Calculated properties

Crystal & Space group & Case & Method & Remark & Result \\
\hline
the reaction NiCp(NO)* + H* → Ni(NO)* + CpH* on Ni(111) & - & - & r2SCAN+rVV10//rev-vdW-DF2 & the same calculation in rev-vdW-DF2 missed its lab check; the path's real top is probably higher; only an estimate, as no saddle converged & activation barrier from the separately adsorbed reactants 1.29 eV \\
AlI$_{3}$(ad) → AlI$_{2}$(ad) + I(ad) on Al/Ni-terminated NiAl(110) precovered with CH$_{2}$CHCH$_{2}$ at 3.2 × 10¹⁴ cm⁻² & - & periodic surface cell of 0.94 square nanometres & optB88-vdW//rev-vdW-DF2 & the same calculation in rev-vdW-DF2 missed its lab check on clean surfaces' barriers; the surface itself rearranges & energy of the transition state relative to the gas-phase reactant -1.33 eV \\
unmodified cobalt (0001) & - & ordered monolayer of the phosphonic acid C6H6F9O3P (R-PO(OH)2 → RPO3H* + ½ H2, R = 1H,1H,2H,2H-perfluorohexyl), surface density 2.72 molecules per nm², 1 in each cell & rev-vdW-DF2 & - & number of gauche bonds in the tails 0 per cell; mean number of bonds to the surface 3 per molecule; mean bond length from the molecule's O to the surface's Co 2.10 Å \\
homogeneous gas-phase protolytic reaction between AlH(CH$_{3}$O)(CH$_{3}$) and CH$_{3}$OH producing AlH(CH$_{3}$O)$_{2}$ and CH$_{4}$ & - & - & transition-state theory with Eckart tunneling on PW6B95-D3(BJ)//ωB97X-D3(BJ) & the same calculation in ωB97M-V missed its lab check on rates; overstated, as the saddle lies below the reactants & log10 of the rate constant in cm³ molecule⁻¹ s⁻¹ (100 °C, high-pressure limit) -13.2; log10 of the rate constant in cm³ molecule⁻¹ s⁻¹ (200 °C, high-pressure limit) -13.5; log10 of the rate constant in cm³ molecule⁻¹ s⁻¹ (300 °C, high-pressure limit) -13.6; log10 of the rate constant in cm³ molecule⁻¹ s⁻¹ (400 °C, high-pressure limit) -13.7 \\
the reaction Ru(C2H5)Cp(CO)2* → Ru(C2H4)Cp(CO)2* + H* on Ru(10-15) precovered with 8.9 CO per nm² & - & 1.69 nm² cell & r2SCAN+rVV10//rev-vdW-DF2 & the same calculation in rev-vdW-DF2 missed its lab check on clean surfaces' barriers; it binds differently on the clean surface & energy of the transition state less that on the clean surface, both relative to the gas 0.84 eV \\
fluorinated monoclinic HfO$_{2}$($\bar{1}$11) surface (18.3 F/nm²) & - & Mg atom (bonded to 6 C, and to F of the surface) of intact adsorbed MgCp2, adsorbed at a surface density of 0.76 × 10¹⁴ per cm² & HSE06 ΔSCF on r2SCAN+rVV10 geometries & its lab check passed, but had no case like this; the surface is metastable, as it has a lower form; partly dissociated, with a bond stretched by over 18%; its calibration, in a metal, may not carry over; a bond of the surface opens & core-level Mg 2p3/2 binding energy (from the vacuum level of the adsorbate-free surface, calibrated to one measured line) 57.89 eV \\
W(110) surface with a 1/2 ML (2×1) oxygen overlayer in threefold sites & - & surface W atom (bonded to 2 O and 10 W, and to Cl of the adsorbate; 1.1 Å below the adsorbate-free surface's top heavy atom) beside reacted MoO2Cl2 (split into ClMoO2 (on W) and Cl (on W)), adsorbed at a surface density of 0.88 × 10¹⁴ per cm² & PBEsol ΔSCF on r2SCAN+rVV10 geometries & its lab check passed, but had no case like this; other products may be lower & core-level W 4f7/2 binding energy (from the Fermi level, calibrated to one measured line) 31.90 eV; core-level W 4f7/2 binding-energy shift (relative to the substrate's own line) 0.50 eV \\
fluorinated rutile SnO2(110), with 9.3 F per nm² & - & ligand transfer F* + AlCl2(CH3) → Cl* + AlFCl(CH3), which hands Cl to a top Sn atom (originally bonded to 5 O and 1 F), 1.29 nm² cell & RPBE//r2SCAN+rVV10 & r2SCAN+rVV10 missed its lab check on barriers; a lower path may exist; sensitive to the slab's thickness; the product has a lower form & overall barrier (largest rise from any state to a later one, desorption included) 1.72 eV \\
gaseous BH2(iPr) & - & name: isopropylborane & binary-encounter-Bethe (BEB) theory on Hartree-Fock orbitals with an ωB97M-V threshold & this method missed its lab check & peak total electron-impact ionization cross section 10.8 Å² \\
(111)-oriented rock-salt SrO/BaO superlattice & - & layers 2 and 2 cation planes thick, unstressed R$\bar{3}$m cell, pseudo-cubic axes ordered a ≤ b ≤ c, one domain at 0 K, strain held fixed & GGA-PBEsol & not checked against measurements & permittivity between fields of ±1 MV/cm (normal to the layers) 35.7; polarization induced by 1 MV/cm (normal to the layers) 3.07 μC/cm²; energy density stored at 1 MV/cm (normal to the layers) 1.53 J/cm³ \\
reaction 5 Mo(CO)6(g) + 3/2 Si2Cl6(g) + 9/2 H2(g) → Mo5Si3(s) + 30 CO(g) + 9 HCl(g) & - & - & optB88-vdW//rev-vdW-DF2 & this method missed its lab check, putting depositions too far uphill & electronic reaction energy 29.69 eV; reaction free energy with each gas at 1 bar (200 °C) 8.74 eV; reaction free energy with each gas at 1 bar (300 °C) 4.72 eV; reaction free energy with each gas at 1 bar (400 °C) 0.77 eV \\
clean GaAs(110) & - & reaction H2Se(g) → SeH* + H* (dissociative adsorption; SeH goes to the Ga atom and H to the As atom) at two bonded surface atoms (bare Ga and bare As), 1.35 nm² cell & r2SCAN+rVV10 & - & Se-Ga distance at the transition state (a bond that the reaction forms) 2.51 Å; H-As distance at the transition state (a bond that the reaction forms) 1.73 Å; Se-H distance at the transition state (a bond that the reaction breaks) 1.94 Å; lower bound on the transition state's imaginary frequency 732 cm-1 \\
amorphous In$_{2}$O$_{3}$ & - & O atom (bonded to 3 In; 3.62 Å from the defect) at interstitial H (charge -1; as H on metal; nearest metals In at 1.9 Å, In at 2.0 Å, In at 2.9 Å, In at 3.3 Å and In at 3.4 Å) & HSE06 on r2SCAN geometries & such values missed their lab check; a learned potential made the glass; the structure isn't a minimum in HSE06; usually not the lowest form at this charge & quadrupole coupling C_Q of ¹⁷O 5.56 MHz \\
Ti(CH$_{3}$CH(CH$_{3}$)O)4* → Ti(CH$_{3}$CH(CH$_{3}$)O)3* + CH$_{3}$CH(CH$_{3}$)O* on the Si/Ti-terminated Ti$_{5}$Si$_{3}$(0001) surface & - & - & rev-vdW-DF2 & this method missed its lab check; the program warned about an electronic state & activation barrier from the adsorbed reactant 0.38 eV; energy of the transition state relative to the gas-phase reactant -3.36 eV \\
m-ZrO$_{2}$ (space group P21/c) with substitutional V at 6.25% of cation sites and N at 3.12% of anion sites & - & fully relaxed, single Zr$_{30}$V$_{2}$O$_{62}$N$_{2}$ SQS & HSE06 & not checked against measurements & mean optical permittivity 4.64 \\
alpha-quartz silica & P3$_{2}$21, #154 & Tc at the Si position, spin-polarized, total moment 1 μB at charge state +2 and 2 μB at charge state +1 & r²SCAN & such energies were too low in their lab check & vertical emission energy if radiative (electron capture at charge +2) 5.37 eV; vertical photoionization energy (hole release from charge +2) 1.23 eV \\
AlAs(110) slab, otherwise clean & - & reaction H* + H* → H2(g) (recombinative desorption) at two top atoms that face each other across a trough (Al-H and As-H), computational cell spanning 1.36 nm^2 & r2SCAN+rVV10 & not checked against measurements & reaction energy (to the separated products) -0.16 eV; reaction energy (to the adsorbed products, before desorption) -0.27 eV; desorption energy of the gaseous product 0.11 eV \\
H-terminated Si(111) with one H per top-layer Si atom & - & etch step Br2(g) → Br (on a further H) + Br (on a further Si), with the surface's Si-Si and Si-H parted, which frees HBr, with the surface's Si-H formed (the first reaction of Br2 near the Si-Si back bond of (*Si)2SiBr2; once the site has reacted with 1 HBr), in-plane supercell area: 1.15 nm2 & r2SCAN+rVV10 & this method missed its lab check on barriers; another bond may react more easily & activation barrier (from the adsorbed state) 0.78 eV; transition-state energy (relative to the separated reactants) 0.37 eV; reverse barrier 0.45 eV; overall barrier (largest rise from any state to a later one) 0.78 eV \\
gaseous Nb(BCl2NC(CH3)3)(N(CH3)2)3Cl & - & - & ωB97X-D3(BJ) & a species has a lower, rearranged form & dipole moment 6.06 D \\
a-Sc$_{2}$O$_{3}$ & - & one N2 molecule, at one cell's bottleneck, in a ring of 5 Sc and 5 O atoms, centred 1.62 Å from the nearest atom of the undisturbed glass, closest contact N to O 2.15 Å & transition-state theory on r2SCAN+rVV10 & not checked against measurements; a learned potential made the glass; bonds of the glass change; for the intact gas, which may also react with the glass; the gas is partly an ion, which semilocal DFT favours; a lower path may be missing; uncertain by an order of magnitude or more; a real film may be far more permeable & log10 of the permeability in mol/(m s Pa) (that cell's, dilute gas, 25 °C) -86.5; log10 of the permeability in mol/(m s Pa) (that cell's, dilute gas, 200 °C) -60.4; log10 of the permeability in mol/(m s Pa) (that cell's, dilute gas, 400 °C) -47.1 \\
the reaction SiH3N(CH3)2* → N(CH3)2* + SiH3* on Si-terminated PtSi(011) (axes b < a < c) precovered with 3.8 N(CH3)2 per nm² & - & 1.58 nm² cell & harmonic transition-state theory on optB88-vdW//rev-vdW-DF2 & the same calculation in rev-vdW-DF2 missed its lab check on clean surfaces' barriers; may be too fast, as any rise to the separated fragments isn't counted & log10 of the forward rate constant in s⁻¹ (200 °C) 7.8; log10 of the forward rate constant in s⁻¹ (300 °C) 8.7; log10 of the forward rate constant in s⁻¹ (400 °C) 9.3 \\
N$_{2}$H$_{4}$* → NH$_{2}$NH* + H* on Mo(110) precovered with 2.9 (CH$_{3}$)$_{3}$CN/nm² & - & periodic surface cell of 1.75 square nanometres & RPBE//rev-vdW-DF2 & any barrier to entering the layer is left out & energy of the transition state relative to the gas-phase reactant 0.58 eV \\
(100) surface of Si$_{0.5}$Ge$_{0.5}$ in the 2×1 reconstruction with one F at each end of every dimer & - & etch step (*Ge)(*Si)(*SiF)GeF + HF(g) → (*Si)(*SiF)GeF2 + *GeH (HF breaking the Ge-Ge back bond), at the Ge initially bonded to F (1.75 Å), Si (2.40 Å), Si (2.47 Å) and Ge (2.43 Å), breaking its 2.43 Å bond, 1.22 nm² cell & rev-vdW-DF2//r2SCAN+rVV10 & not checked against measurements; one random arrangement of the alloy & adsorption energy before reaction (negative if bound) -0.48 eV; reaction energy (from the separated reactants to the product) 0.31 eV \\
amorphous In-Zn-O with In:Zn = 1:2 & - & O atom (bonded to 4 Zn; 3.46 Å from the defect) at an O vacancy (charge 0; the missing O was bonded to 2 In and 2 Zn; nearest metals In at 1.7 Å, Zn at 2.1 Å, Zn at 2.4 Å, In at 2.6 Å and Zn at 3.2 Å) & HSE06 on r2SCAN geometries & such values missed their lab check; a learned potential made the glass; it may ionize in a larger cell & quadrupole coupling C_Q of ¹⁷O -3.40 MHz \\